amorphous InGaZnO4 (cooled at 270 K/ps), In atom (neighbours O at 2.02, 2.03, 2.08 and 2.12 Å; nearest metal Zn at 3.18 Å; 5.23 Å from the defect) at an O vacancy (charge +1; the missing O was bonded to 2 In and 1 Ga; nearest metals Ga at 1.8 Å, In at 2.0 Å, In at 2.5 Å, Ga at 3.5 Å and In at 3.5 Å)
functional: r2SCAN
remark: a learned potential made the glass; this form is never the stable one in HSE06
s-orbital spin population in the atom's PAW sphere: 0.003 electrons
p-orbital spin population in the atom's PAW sphere: 0.002 electrons
n_d↑ − n_d↓ in the atom's PAW sphere: 0.001 electrons

a-In-Zn-O (cation ratio In:Zn = 1:3), Zn atom (neighbours O at 1.94, 1.95, 2.03 and 2.04 Å; H at 1.85 Å; nearest metal In at 2.85 Å; 1.85 Å from the defect) at interstitial H (charge 0; as H on metal; nearest metals Zn at 1.8 Å, Zn at 2.0 Å, In at 2.3 Å, In at 3.0 Å and Zn at 3.1 Å)
functional: LAK on r²SCAN geometries
remark: a learned potential made the glass; the structure isn't a minimum in HSE06; this form is never the stable one in HSE06
s-orbital spin population in the atom's PAW sphere: -0.010 electrons
p-orbital spin population in the atom's PAW sphere: -0.006 electrons
n_d↑ − n_d↓ in the atom's PAW sphere: 0.053 electrons

amorphous In-Ga-Zn oxide (In:Ga:Zn = 5:1:3), In atom (neighbours O at 2.07, 2.13, 2.20, 2.24 and 2.29 Å; H at 1.96 Å; nearest metal Zn at 3.02 Å; 1.96 Å from the defect) at interstitial H (charge 0; as H on metal; nearest metals Zn at 1.8 Å, In at 2.0 Å, In at 2.7 Å, Zn at 2.9 Å and Zn at 3.6 Å)
functional: r2SCAN
remark: a learned potential made the glass; the structure isn't a minimum in HSE06; this form is never the stable one in HSE06
s-orbital spin population in the atom's PAW sphere: -0.002 electrons
p-orbital spin population in the atom's PAW sphere: 0.007 electrons
n_d↑ − n_d↓ in the atom's PAW sphere: 0.018 electrons

amorphous In-Ga-Zn oxide (In:Ga:Zn = 1:3:2), Zn atom (neighbours O at 1.91, 1.99, 2.04 and 2.15 Å; H at 1.71 Å; nearest metal Ga at 2.98 Å; 1.71 Å from the defect) at interstitial H (charge 0; as H on metal; nearest metals Zn at 1.7 Å, Zn at 1.9 Å, Zn at 2.7 Å, In at 2.8 Å and Zn at 2.8 Å)
functional: r2SCAN
remark: a learned potential made the glass; this form is never the stable one in HSE06
s-orbital spin population in the atom's PAW sphere: 0.000 electrons
p-orbital spin population in the atom's PAW sphere: 0.003 electrons
n_d↑ − n_d↓ in the atom's PAW sphere: 0.079 electrons

a-Ga-Zn-O (cation ratio Ga:Zn = 2:1), Ga atom (neighbours O at 1.82, 1.86 and 1.87 Å; nearest metal Ga at 2.80 Å; 1.78 Å from the defect) at an O vacancy holding one H (charge 0; as H on metal; the missing O was bonded to 2 Ga and 1 Zn; nearest metals Ga at 1.6 Å, Ga at 1.8 Å, Zn at 2.1 Å, Ga at 3.2 Å and Ga at 3.3 Å)
functional: r2SCAN
remark: a learned potential made the glass; this form is never the stable one in HSE06
s-orbital spin population in the atom's PAW sphere: 0.043 electrons
p-orbital spin population in the atom's PAW sphere: 0.069 electrons
n_d↑ − n_d↓ in the atom's PAW sphere: 0.017 electrons

a-Ga-Zn-O (cation ratio Ga:Zn = 1:1), Ga atom (neighbours O at 1.85, 1.87, 1.96 and 2.24 Å; nearest metal Ga at 2.89 Å; 1.81 Å from the defect) with the most spin in its sphere at an O vacancy (charge +1; the missing O was bonded to 2 Ga and 1 Zn; nearest metals Ga at 1.8 Å, Ga at 1.9 Å, Zn at 2.6 Å, Ga at 3.5 Å and Ga at 3.8 Å)
functional: r2SCAN
remark: a learned potential made the glass; this form is never the stable one in HSE06
s-orbital spin population in the atom's PAW sphere: 0.066 electrons
p-orbital spin population in the atom's PAW sphere: 0.082 electrons
n_d↑ − n_d↓ in the atom's PAW sphere: 0.008 electrons

a-Ga-Zn-O (cation ratio Ga:Zn = 1:2), Zn atom (neighbours O at 1.93, 1.99 and 2.01 Å; nearest metal Zn at 2.69 Å; 2.11 Å from the defect) at an O vacancy holding one H (charge 0; as H on metal; the missing O was bonded to 1 Ga and 2 Zn; nearest metals Ga at 1.8 Å, Zn at 1.9 Å, Zn at 2.1 Å, Zn at 3.0 Å and Ga at 3.4 Å)
functional: LAK on r²SCAN geometries
remark: a learned potential made the glass; this form is never the stable one in HSE06
s-orbital spin population in the atom's PAW sphere: 0.023 electrons
p-orbital spin population in the atom's PAW sphere: 0.040 electrons
n_d↑ − n_d↓ in the atom's PAW sphere: 0.021 electrons

amorphous In-Ga-Zn-O (In:Ga:Zn = 5:1:6), Zn atom (neighbours O at 1.99, 1.99, 2.07, 2.14 and 2.31 Å; H at 1.80 Å; nearest metal Zn at 2.50 Å; 1.8 Å from the defect) at interstitial H (charge 0; as H on metal; nearest metals Zn at 1.8 Å, Zn at 1.8 Å, Zn at 1.8 Å, In at 2.9 Å and Zn at 3.3 Å)
functional: LAK on r²SCAN geometries
remark: a learned potential made the glass; the structure isn't a minimum in HSE06; this form is never the stable one in HSE06
s-orbital spin population in the atom's PAW sphere: -0.007 electrons
p-orbital spin population in the atom's PAW sphere: -0.006 electrons
n_d↑ − n_d↓ in the atom's PAW sphere: 0.050 electrons

amorphous In-Ga-Zn-O (In:Ga:Zn = 2:1:1), Zn atom (neighbours O at 1.94, 2.02 and 2.02 Å; nearest metal Zn at 2.88 Å; 1.87 Å from the defect) with the most spin in its sphere at an O vacancy (charge +1; the missing O was bonded to 2 In and 2 Zn; nearest metals Zn at 1.9 Å, Zn at 2.0 Å, In at 2.4 Å, In at 2.5 Å and Ga at 3.3 Å)
functional: HSE06 on r²SCAN geometries
remark: a learned potential made the glass; it may ionize in a larger cell; this form is never the stable one in HSE06
s-orbital spin population in the atom's PAW sphere: 0.082 electrons
p-orbital spin population in the atom's PAW sphere: 0.043 electrons
n_d↑ − n_d↓ in the atom's PAW sphere: -0.001 electrons

amorphous In-Ga-Zn-O (In:Ga:Zn = 1:3:6), Zn atom (neighbours O at 2.00, 2.02, 2.03, 2.10 and 2.29 Å; H at 1.79 Å; nearest metal Ga at 2.87 Å; 1.79 Å from the defect) at interstitial H (charge 0; as H on metal; nearest metals Zn at 1.8 Å, Ga at 2.8 Å, Zn at 2.9 Å, Zn at 3.0 Å and Zn at 3.2 Å)
functional: HSE06 on r²SCAN geometries
remark: a learned potential made the glass; the structure isn't a minimum in HSE06; this form is never the stable one in HSE06
s-orbital spin population in the atom's PAW sphere: 0.000 electrons
p-orbital spin population in the atom's PAW sphere: 0.021 electrons
n_d↑ − n_d↓ in the atom's PAW sphere: 0.058 electrons

a-In-Ga-O (cation ratio In:Ga = 2:1), In atom (neighbours O at 2.03, 2.11, 2.11, 2.21 and 2.23 Å; nearest metal Ga at 2.97 Å; 4.57 Å from the defect) at an O vacancy (charge +1; the missing O was bonded to 2 In and 2 Ga; nearest metals In at 1.8 Å, Ga at 2.0 Å, In at 2.3 Å, Ga at 2.8 Å and Ga at 3.4 Å)
functional: r2SCAN
remark: a learned potential made the glass; it may ionize in a larger cell; this form is never the stable one in HSE06
s-orbital spin population in the atom's PAW sphere: 0.004 electrons
p-orbital spin population in the atom's PAW sphere: 0.002 electrons
n_d↑ − n_d↓ in the atom's PAW sphere: 0.000 electrons

amorphous-phase Ga2O3, Ga atom (neighbours O at 1.82, 1.88 and 1.88 Å; nearest metal Ga at 3.15 Å; 1.83 Å from the defect) with the most spin in its sphere at an O vacancy (charge +1; the missing O was bonded to 3 Ga; nearest metals Ga at 1.8 Å, Ga at 1.9 Å, Ga at 2.2 Å, Ga at 3.4 Å and Ga at 3.5 Å)
functional: HSE06 on r²SCAN geometries
remark: a learned potential made the glass; this form is never the stable one in HSE06
s-orbital spin population in the atom's PAW sphere: 0.131 electrons
p-orbital spin population in the atom's PAW sphere: 0.121 electrons
n_d↑ − n_d↓ in the atom's PAW sphere: 0.008 electrons

a-In-Ga-O (cation ratio In:Ga = 1:5), O atom (neighbours Ga at 1.83 Å (which has 4 O), Ga at 1.88 Å (4 O), In at 2.09 Å (4 O); 2.98 Å from the defect) at an O vacancy (charge +1; the missing O was bonded to 1 In and 2 Ga; nearest metals Ga at 1.8 Å, In at 2.0 Å, Ga at 2.5 Å, Ga at 3.4 Å and Ga at 3.5 Å)
functional: r2SCAN
remark: a learned potential made the glass
s-orbital spin population in the atom's PAW sphere: 0.008 electrons
p-orbital spin population in the atom's PAW sphere: 0.055 electrons

amorphous In-Ga-Zn-O (In:Ga:Zn = 4:2:3), Ga atom (neighbours O at 1.81, 1.87 and 1.91 Å; nearest metal Zn at 2.95 Å; 1.91 Å from the defect) with the most spin in its sphere at an O vacancy (charge +1; the missing O was bonded to 1 In, 1 Ga and 1 Zn; nearest metals Ga at 1.9 Å, Zn at 2.4 Å, In at 2.5 Å, Zn at 2.9 Å and In at 3.5 Å)
functional: HSE06 on r²SCAN geometries
remark: a learned potential made the glass; it may ionize in a larger cell; this form is never the stable one in HSE06
s-orbital spin population in the atom's PAW sphere: 0.134 electrons
p-orbital spin population in the atom's PAW sphere: 0.113 electrons
n_d↑ − n_d↓ in the atom's PAW sphere: 0.007 electrons

a-Ga-Zn-O (cation ratio Ga:Zn = 1:5), Zn atom (neighbours O at 1.87 and 1.89 Å; nearest metal Zn at 2.64 Å; 1.74 Å from the defect) with the most spin in its sphere at an O vacancy (charge +1; the missing O was bonded to 4 Zn; nearest metals Zn at 1.7 Å, Zn at 1.9 Å, Zn at 2.1 Å, Zn at 2.5 Å and Zn at 3.4 Å)
functional: HSE06 on r²SCAN geometries
remark: a learned potential made the glass; this form is never the stable one in HSE06
s-orbital spin population in the atom's PAW sphere: 0.054 electrons
p-orbital spin population in the atom's PAW sphere: 0.063 electrons
n_d↑ − n_d↓ in the atom's PAW sphere: 0.015 electrons

amorphous In-Ga-Zn oxide (In:Ga:Zn = 2:1:3), O atom (neighbours Zn at 2.02 Å (which has 4 O), In at 2.21 Å (5 O), In at 2.21 Å (4 O), In at 2.23 Å (6 O); 3.27 Å from the defect) at an O vacancy (charge +1; the missing O was bonded to 2 In and 2 Zn; nearest metals Zn at 2.0 Å, In at 2.0 Å, In at 2.4 Å, Zn at 2.8 Å and In at 3.4 Å)
functional: HSE06 on r²SCAN geometries
remark: a learned potential made the glass; it may ionize in a larger cell; this form is never the stable one in HSE06
s-orbital spin population in the atom's PAW sphere: 0.012 electrons
p-orbital spin population in the atom's PAW sphere: 0.054 electrons